Simulation summary

## rhombohedral Ti2MnB6 (R-3m)
r²SCAN+rVV10 results
remark: doubtful
ΔE_mix vs. P6/mmm MnB2 and P6/mmm TiB2: 60.39 meV/atom